First-principles data

Calculations on TiIn4Se2S6 (space group No. 160) with r2SCAN+rVV10 yield a formation enthalpy of -0.87 eV/atom.
With r2SCAN+rVV10, we obtain for a (02-21)-oriented intermetallic MgPt3 surface (space group No. 166) a specific surface energy of 1.51 J/m2.
With r2SCAN meta-GGA, we obtain for a (010)-oriented intermetallic Hf3NiPt2 surface (space group No. 63) (without spin polarization) a specific surface energy of 1.85 J/m2.
With r2SCAN+rVV10, we obtain for the (001) facet of cesium thallium lead bromide Cs6TlPb5Br18 (space group No. 2) a specific surface energy of 0.26 J/m2.
Calculations on the mercury zinc selenide HgZn3Se4 (space group No. 215) with HSE06 hybrid DFT yield a calculated band gap Eg of 1.66 eV.
Calculations on trigonal bismuth phosphate with r2SCAN meta-GGA yield a magnetic moment of 0.00 μ_B/atom.
With HSE06 with spin-orbit coupling where it matters, over all directions, we obtain for Ba4Ge5Si3O20 (space group No. 1) (carriers: electrons) a me* of 0.52 m_e.
Calculations on the nickel copper beryllium silicide Ni4Cu2Be3Si3 (space group No. 4) with r2SCAN meta-GGA yield a formation enthalpy of -0.34 eV/atom.
With HSE06+D3, we obtain for the palladium molybdenum sulfide PdMo13S26 (space group No. 147) a calculated band gap Eg of 1.22 eV.
Calculations on Ti2CBi (space group C2/m) with r2SCAN+rVV10 yield a mass density of 7.57 g/cm3, an energy of cohesion of 5.68 eV/atom and an electronic DOS g(EF) of 0.393 per eV per atom.
With r2SCAN+rVV10, we obtain for CsAsS2 (space group C2/m) a volume per atom of 32.3 Å³ per atom.
With HSE06 hybrid DFT, we obtain for lanthanum oxyorthosilicate (space group No. 36) a calculated minimum direct energy gap of 5.38 eV.